Task: estimate the r2SCAN result for GeSi2O6 (space group No. 60).
Answer: magnetic moment 0.0 Bohr magnetons per atom

Task: estimate the HSE06 result for ordered InAs0.5P0.5 (space group No. 122).
Answer: calculated min. direct gap 0.91 eV and bandgap calculated with spin–orbit coupling (SOC) 0.83 eV

Task: estimate the HSE06 result for Hf2Al4C5 (space group No. 166).
Answer: density 6.72 g/cm3 and energy above the convex hull of competing phases 27 meV/atom

Q: What does r2SCAN give for MgZr2N3 (space group No. 139)?
A: The bulk modulus B is 232 GPa.

Q: What does r2SCAN give for Hf6W3Mo2Re6Zn (space group No. 166)?
A: The heat of formation is -0.3 eV per atom.

Task: estimate the r2SCAN result for the (010) face of Ac2NiN (space group No. 63) (remark: on the AcN side of (010), nearest to Ac and N).
Answer: E_ads(dissociated CH4, adjacent fragments, r2SCAN) 0.07 eV

Task: estimate the r2SCAN result for the (111) face of strontium pyrotantalate (space group No. 227).
Answer: surface formation energy 1.4 J m⁻²

Task: estimate the r2SCAN result for CsPd3 (space group R-3).
Answer: heat of formation 0.2 eV per atom

Task: estimate the r2SCAN+U result for Cu2Ni2TeO6 (space group No. 12).
Answer: mean atomic volume 13 Å3/atom

Q: What does r2SCAN give for HgTiTeO6 (space group No. 149)?
A: The mean atomic volume is 13 Å3/atom.

Task: estimate the r2SCAN+rVV10 result for Hg3Se2S (space group Cc).
Answer: bulk modulus B 56 GPa

Q: What does r2SCAN give for Nd2MgCu2 (space group No. 127) (remark: 4f levels left out)?
A: The calculated band gap is 0.0 eV.

Q: What does r2SCAN give for CeSmN2 (space group I41/amd)?
A: The bulk modulus B is 140 GPa.

Q: What does r2SCAN give for Cr3Pt2N2 (space group No. 164)?
A: The bulk modulus B is 226 GPa.

Q: What does r2SCAN give for SrCo3Rh3As4 (space group No. 187)?
A: The bulk modulus B is 152 GPa.

Q: What does r2SCAN+rVV10 give for CsBOTe (space group No. 167)?
A: The density is 3.43 g/cm3, the energy above the convex hull of competing phases is 158 meV/atom and the crystal binding energy relative to isolated atoms is 4.58 eV per atom.

Task: estimate the r2SCAN result for the (10-12) face of C14 YRu2.
Answer: surface formation energy 2.0 J m⁻²

Task: estimate the r2SCAN+rVV10 result for CsTa4Te8 (space group No. 187).
Answer: heat of formation -0.5 eV per atom

Task: estimate the r2SCAN result for LaOsO3 (space group Pnma).
Answer: mean atomic volume 13 Å3/atom

Q: What does r2SCAN+rVV10 give for LiMgCd2BeInS6 (space group No. 10)?
A: The density is 3.58 g/cm3, the energy above the convex hull of competing phases is 116 meV/atom and the crystal binding energy relative to isolated atoms is 3.60 eV per atom.

Task: estimate the HSE06 result for Cs2Rb2Ge4Ta2O15 (space group No. 5).
Answer: calculated band gap 5.0 eV

Task: estimate the G0W0 from r2SCAN result for ScClF2 (space group No. 63).
Answer: calculated minimum direct gap minus fundamental gap from G0W0, excluding exciton binding 0.08 eV

Q: What does r2SCAN give for Sr3SbBr3 (space group No. 214)?
A: The shear elastic modulus is 11 GPa and the modulus of elasticity in tension is 27 GPa.

Task: estimate the r2SCAN result for the (221) face of CaPd4Al (space group No. 65).
Answer: WF 3.8 eV